clean monoclinic HfO2(-111) surface, ligand transfer O* + Hacnac → O-H* + acnac* (acnac = 4-iminopent-2-en-2-olate), which hands acnac to a top Hf atom (originally bonded to 6 O), 1.31 nm² cell by rev-vdW-DF2//r²SCAN+rVV10 (remark: not checked against measurements) => adsorption energy before reaction (negative if bound) -1.87 eV, reaction energy (from the separated reactants to the product) -1.84 eV, reaction energy (from the separated reactants to the product, in the surface's lowest form found) -2.13 eV
α-cristobalite SiO2(101) with 4.9 single silanols per nm², etch step (*O)3SiF + HF(g) → (*O)2SiF2 + *OH (HF breaking the Si-O back bond; biaxially strained by +2%), 1.70 nm² cell by HSE06-D3(BJ)//r²SCAN+rVV10 with a CCSD(T) cluster correction (remark: not checked against measurements) => adsorption energy before reaction (negative if bound) -0.70 eV, reaction energy (from the separated reactants to the product) -0.02 eV